Calculated properties

When MoW3O8 [Pm-3m] is calculated with PBEsol+SOC (remark: doubtful: it includes the strain energy of another functional's geometry), the alloy formation enthalpy from the Fm-3m parent compounds MoO2 and WO2 is 24.24 meV/atom.
When cubic ordered Mo0.75W0.25O2 [No. 221] is calculated with PBEsol+SOC (remark: doubtful: it includes the strain energy of another functional's geometry), the alloy formation enthalpy from the Fm-3m parent compounds MoO2 and WO2 is -5.934 meV/atom.